First-principles data

According to r²SCAN, GaAl3Ni4Y8 [I4/mmm, #139] has a density of states within about 0.4 eV of the Fermi level of 0.590 states/eV per atom and an energy of mixing from Y2NiGa and Y2NiAl in the P4/mmm structure of 2.062 meV/atom.
At the HSE06 level, a cadmium-on-nickel substitution in Ni2HfSi2 [I4/mmm, #139] (substituted fraction x = 1/10) shows a density of states within about 0.4 eV of the Fermi level of 0.309 states/eV per atom.
According to AM05, Pd2AsTe [P21/c] has a density of states within about 0.4 eV of the Fermi level of 0.477 states/eV per atom.
According to HSE06, neutral rhodium on the gallium site (5-fold site) in AlGa3Rh4La2 [P-4m2, #115] (30-atom simulation cell) has a density of states within about 0.4 eV of the Fermi level of 0.429 states/eV per atom.
According to r²SCAN, a neutral Pt vacancy (site 4 of 4) in Sc2Pt9Zn [P4/mmm] (24-atom cell) has a density of states within about 0.4 eV of the Fermi level of 0.634 states/eV per atom.
At the optB88-vdW level, a tantalum-on-zirconium substitution in GaPd9Zr2 [P4/mmm, #123] (substituted fraction x = 1/4) shows a density of states within about 0.4 eV of the Fermi level of 0.179 states/eV per atom.
According to TASK, B1 hafnium(III) nitride has a density of states within about 0.4 eV of the Fermi level of 0.272 states/eV per atom.
According to r²SCAN, a manganese-on-copper substitution (next to 10 Cu, 3 Ni and 1 Y) in Cu9Ni3Y [P-1, #2] (substituted fraction x = 1/18) has a density of states within about 0.4 eV of the Fermi level of 0.499 states/eV per atom, a spin polarisation near the Fermi level of -7.96 %, a net spin moment of the cell of 4.472 μB and a largest spin moment on one atom of 3.925 μB.
At the PBEsol level, a neutral Au vacancy in AuCuIn4 [P4/mmm] (24-atom cell) shows a density of states within about 0.4 eV of the Fermi level of 0.357 states/eV per atom.
According to PBEsol, a neutral silver-site vacancy in Sn2AgTeSe3 [R-3m, #166] (28-atom simulation cell) has a density of states within about 0.4 eV of the Fermi level of 0.365 states/eV per atom.
At the HSE06 level, a neutral Nb vacancy in NbMo3 [P4/mmm] (32-atom cell) shows a density of states within about 0.4 eV of the Fermi level of 0.539 states/eV per atom.
At the PBEsol level, a magnesium-on-platinum substitution in Cu3Au-type Pt3V (8.33% Mg-doped) shows a density of states within about 0.4 eV of the Fermi level of 0.923 states/eV per atom, a spin polarisation near the Fermi level of 74.60 %, a net spin moment of the cell of 6.399 μB and a largest spin moment on one atom of 1.578 μB.
According to r2SCAN+SOC, a zirconium-on-tantalum substitution (site 2 of 4) in WV5Ta4C5 [P3m1, #156] (25% Zr-doped) has a density of states within about 0.4 eV of the Fermi level of 0.486 states/eV per atom.
According to BLYP, Sn substituting for Mg in SrMgCu2Si2 [P-3m1] (1 in 4) has a density of states within about 0.4 eV of the Fermi level of 0.420 states/eV per atom.
According to HISS, Ru6NbTa2Ti3 [P4mm, #99] has a density of states within about 0.4 eV of the Fermi level of 0.490 states/eV per atom.
According to HSE06, Ni4FeHf [R3m, #160] has a density of states within about 0.4 eV of the Fermi level of 0.385 states/eV per atom, a spin polarisation near the Fermi level of -3.25 %, a largest spin moment on one atom of 3.221 μB and an energy of mixing from HfFe5 and HfNi5 in the F-43m structure of -23.02 meV/atom.